DFT results

Within r2SCAN, orthorhombic CaAg2SnGe (#63) is found to have a crystal density of 6.596 g/cm^3, an average distance from each atom to its closest neighbor of 2.770 Å, a lattice parameter a of 6.385 Å, a unit cell dimension b of 11.28 Å, a length of lattice vector c of 6.250 Å and an average distance between Ge and its 5 nearest neighbours of 2.629 Å.

Within HSE06, orthorhombic ordered Cs0.5Rb0.5AuO (#71) is found to have a crystal density of 6.795 g/cm^3, an average distance from each atom to its closest neighbor of 2.340 Å, a lattice parameter a of 6.091 Å, a unit cell dimension b of 10.03 Å, a length of lattice vector c of 10.31 Å and an average distance between Rb and its 4 nearest neighbours of 2.984 Å.

orthorhombic ZrTi5NbBi (#38) was studied in r2SCAN, where its crystal density equals 6.994 g/cm^3, its average distance from each atom to its closest neighbor equals 2.786 Å, its lattice parameter a equals 4.552 Å, its unit cell dimension b equals 6.916 Å, its length of lattice vector c equals 9.540 Å and its average distance between Ti and its 10 nearest neighbours equals 2.942 Å.

monoclinic ordered BeZn0.5Hg0.5S2 (#6) was studied in PBEsol, where its crystal density equals 4.831 g/cm^3, its average distance from each atom to its closest neighbor equals 2.169 Å, its lattice parameter a equals 5.230 Å, its unit cell dimension b equals 3.638 Å, its length of lattice vector c equals 7.446 Å and its conventional unit cell angle β equals 90.08 degrees.

Within r2SCAN, tetragonal Ba4Sr8Mg3In (#107) is found to have a crystal density of 3.062 g/cm^3, an average distance from each atom to its closest neighbor of 3.758 Å, a lattice parameter a of 8.534 Å, a length of lattice vector c of 21.42 Å, an average distance between Mg and its 8 nearest neighbours of 3.678 Å and an average distance between In and its 8 nearest neighbours of 3.594 Å.

Within PBEsol, tetragonal ordered Hf0.5Zr0.5ZnGa2 (#139) is found to have a crystal density of 8.744 g/cm^3, an average distance from each atom to its closest neighbor of 2.827 Å, a lattice parameter a of 5.708 Å, a length of lattice vector c of 7.919 Å, an average distance between Zr and its 12 nearest neighbours of 2.836 Å and an average distance between Hf and its 12 nearest neighbours of 2.836 Å.

rhombohedral SrLaBiZrO6 (#146) was studied in r2SCAN, where its crystal density equals 6.478 g/cm^3, its average distance from each atom to its closest neighbor equals 2.194 Å, its lattice parameter a equals 6.069 Å, its length of lattice vector c equals 15.01 Å, its average distance between Bi and its 6 nearest neighbours equals 2.420 Å and its average distance between La and its 6 nearest neighbours equals 2.445 Å.

Within HSE06, monoclinic ordered Zn0.4Cd0.2Hg0.4Se0.4Te0.6 (#8) is found to have a crystal density of 6.505 g/cm^3, an average distance from each atom to its closest neighbor of 2.611 Å, a lattice parameter a of 14.60 Å, a unit cell dimension b of 4.411 Å, a length of lattice vector c of 10.77 Å and a conventional unit cell angle β of 119.3 degrees.

Ti4Bi3Sb (R3) was studied in r2SCAN, where its crystal density equals 9.259 g/cm^3, its average distance from each atom to its closest neighbor equals 2.848 Å, its lattice parameter a equals 7.860 Å, its length of lattice vector c equals 9.453 Å, its average distance between Bi and its 13 nearest neighbours equals 3.178 Å and its average distance between Sb and its 13 nearest neighbours equals 3.166 Å.

SrCaMg8Ge6 (I4/mmm) was studied in r2SCAN, where its crystal density equals 3.549 g/cm^3, its average distance from each atom to its closest neighbor equals 2.762 Å, its lattice parameter a equals 6.362 Å, its length of lattice vector c equals 17.52 Å, its average distance between Sr and its 16 nearest neighbours equals 3.503 Å and its average distance between Ca and its 16 nearest neighbours equals 3.499 Å.

Within r2SCAN, rhombohedral ScIn3C2S2 (#166) is found to have a crystal density of 6.006 g/cm^3, an average distance from each atom to its closest neighbor of 2.464 Å, a lattice parameter a of 7.087 Å, a length of lattice vector c of 18.21 Å, an average distance between Sc and its 6 nearest neighbours of 2.562 Å and an average distance between In and its 6 nearest neighbours of 2.559 Å.

WTe2 (Pnma) was studied in r2SCAN+D3(BJ), where its crystal density equals 9.318 g/cm^3, its average distance from each atom to its closest neighbor equals 2.742 Å, its lattice parameter a equals 6.270 Å, its unit cell dimension b equals 3.501 Å, its length of lattice vector c equals 14.26 Å and its average distance between W and its 8 nearest neighbours equals 2.783 Å. As measured, WTe2 (orthorhombic, Pmn21) has a density of 9.43 g/cm³ (298 K).

Within r2SCAN, hexagonal Ni2Si (dinickel silicide) (#189) is found to have a crystal density of 7.538 g/cm^3, an average distance from each atom to its closest neighbor of 2.327 Å, a lattice parameter a of 6.403 Å, a length of lattice vector c of 2.708 Å and an average distance between Ni and its 4 nearest neighbours of 2.356 Å. Experimentally, Ni2Si (Pnma) has a density of 7.21 g/cm³ (290 K).

tetragonal Mn4Ir2Co4NiPdGa4 (#121) was studied in r2SCAN, where its crystal density equals 10.47 g/cm^3, its average distance from each atom to its closest neighbor equals 2.514 Å, its lattice parameter a equals 5.901 Å, its length of lattice vector c equals 11.70 Å, its average distance between Ni and its 8 nearest neighbours equals 2.490 Å and its average distance between Pd and its 8 nearest neighbours equals 2.583 Å.

Within r2SCAN, L12 PtAu3 is found to have a crystal density of 19.26 g/cm^3, an average distance from each atom to its closest neighbor of 2.883 Å, a lattice parameter a of 4.077 Å, an average distance between Pt and its 12 nearest neighbours of 2.883 Å and an average distance between Au and its 12 nearest neighbours of 2.883 Å.

Within r2SCAN, cubic Ba2TiRuO6 (#225) is found to have a crystal density of 6.755 g/cm^3, an average distance from each atom to its closest neighbor of 2.157 Å, a lattice parameter a of 7.994 Å and an average distance between Ba and its 12 nearest neighbours of 2.826 Å.

Within r2SCAN, orthorhombic ordered Mg3Si1.5Ge0.5 (#38) is found to have a crystal density of 2.624 g/cm^3, an average distance from each atom to its closest neighbor of 2.617 Å, a lattice parameter a of 4.048 Å, a unit cell dimension b of 9.716 Å, a length of lattice vector c of 9.742 Å and an average nearest-neighbor distance for silicon atoms of 2.357 Å.

Within PBEsol, orthorhombic Ba3Mg6Pt3AgAu2 (#42) is found to have a crystal density of 7.766 g/cm^3, an average distance from each atom to its closest neighbor of 2.842 Å, a lattice parameter a of 6.203 Å, a unit cell dimension b of 18.65 Å, a length of lattice vector c of 12.16 Å and an average distance between Au and its 5 nearest neighbours of 2.790 Å.

orthorhombic La2Rh2In (#64) was studied in r2SCAN, where its crystal density equals 8.342 g/cm^3, its average distance from each atom to its closest neighbor equals 2.769 Å, its lattice parameter a equals 6.102 Å, its unit cell dimension b equals 10.76 Å, its length of lattice vector c equals 7.259 Å and its average distance between In and its 4 nearest neighbours equals 2.714 Å.

orthorhombic KLa2MnO5 (#71) was studied in r2SCAN, where its crystal density equals 5.437 g/cm^3, its average distance from each atom to its closest neighbor equals 2.247 Å, its lattice parameter a equals 3.913 Å, its unit cell dimension b equals 6.168 Å, its length of lattice vector c equals 11.44 Å and its average distance between La and its 7 nearest neighbours equals 2.474 Å.

orthorhombic Ru4AlGe5 (#38) was studied in r2SCAN, where its crystal density equals 9.253 g/cm^3, its average distance from each atom to its closest neighbor equals 2.583 Å, its lattice parameter a equals 4.508 Å, its unit cell dimension b equals 4.511 Å, its length of lattice vector c equals 14.02 Å and its average distance between Al and its 14 nearest neighbours equals 2.802 Å.

orthorhombic Cu2SiSeTe2 (#36) was studied in r2SCAN, where its crystal density equals 5.607 g/cm^3, its average distance from each atom to its closest neighbor equals 2.431 Å, its lattice parameter a equals 12.33 Å, its unit cell dimension b equals 7.023 Å, its length of lattice vector c equals 6.694 Å and its average distance between Si and its 10 nearest neighbours equals 3.362 Å.

Co3Cu5 (P2/m) was studied in PBEsol, where its crystal density equals 9.347 g/cm^3, its average distance from each atom to its closest neighbor equals 2.442 Å, its lattice parameter a equals 5.028 Å, its unit cell dimension b equals 3.515 Å, its length of lattice vector c equals 5.459 Å and its conventional unit cell angle β equals 114.4 degrees.

orthorhombic MnRh6Cd4In (#38) was studied in r2SCAN, where its crystal density equals 10.66 g/cm^3, its average distance from each atom to its closest neighbor equals 2.723 Å, its lattice parameter a equals 6.365 Å, its unit cell dimension b equals 4.488 Å, its length of lattice vector c equals 13.49 Å and its average distance between In and its 8 nearest neighbours equals 2.768 Å.

Within HSE06, orthorhombic ordered GaSb0.5P0.5 (#26) is found to have a crystal density of 4.993 g/cm^3, an average distance from each atom to its closest neighbor of 2.442 Å, an average distance between P and its 4 nearest neighbours of 2.400 Å and an average distance between Sb and its 4 nearest neighbours of 2.625 Å.

Within r2SCAN+D3(BJ), Bi8TeSe3S2 (Pm) is found to have a crystal density of 8.127 g/cm^3, an average distance from each atom to its closest neighbor of 2.932 Å, a lattice parameter a of 7.362 Å, a unit cell dimension b of 4.257 Å, a length of lattice vector c of 13.92 Å and a conventional unit cell angle β of 100.3 degrees.

tetragonal Ba2Cu3NiP8 (#115) was studied in r2SCAN, where its crystal density equals 4.956 g/cm^3, its average distance from each atom to its closest neighbor equals 2.397 Å, its lattice parameter a equals 6.576 Å, its length of lattice vector c equals 5.980 Å, its average distance between Ni and its 4 nearest neighbours equals 2.212 Å and its average distance between Cu and its 4 nearest neighbours equals 2.297 Å.

Within r2SCAN, monoclinic MgSc5Cu4Ni2 (#8) is found to have a crystal density of 5.284 g/cm^3, an average distance from each atom to its closest neighbor of 2.709 Å, a lattice parameter a of 14.90 Å, a unit cell dimension b of 4.517 Å, a length of lattice vector c of 6.396 Å and a conventional unit cell angle β of 115.0 degrees.

Within r2SCAN, hexagonal TaNb3Cr3 (#183) is found to have a crystal density of 9.467 g/cm^3, an average distance from each atom to its closest neighbor of 2.592 Å, a lattice parameter a of 4.876 Å, a length of lattice vector c of 5.243 Å, an average distance between Ta and its 14 nearest neighbours of 2.890 Å and an average distance between Nb and its 14 nearest neighbours of 2.955 Å.

Within HSE06, TlIn3Sc4O8 (Pm) is found to have a crystal density of 5.114 g/cm^3, an average distance from each atom to its closest neighbor of 2.103 Å, a lattice parameter a of 5.462 Å, a unit cell dimension b of 6.061 Å, a length of lattice vector c of 8.402 Å and a conventional unit cell angle β of 90.55 degrees.

monoclinic Cu2TlInTe4 (#5) was studied in PBEsol, where its crystal density equals 6.585 g/cm^3, its average distance from each atom to its closest neighbor equals 2.626 Å, its average distance between In and its 4 nearest neighbours equals 2.823 Å and its average distance between Tl and its 4 nearest neighbours equals 2.894 Å.

monoclinic Rb3LuSc2Po6 (#12) was studied in HSE06, where its crystal density equals 6.533 g/cm^3, its average distance from each atom to its closest neighbor equals 3.216 Å, its lattice parameter a equals 7.749 Å, its unit cell dimension b equals 13.42 Å, its length of lattice vector c equals 9.053 Å and its conventional unit cell angle β equals 106.6 degrees.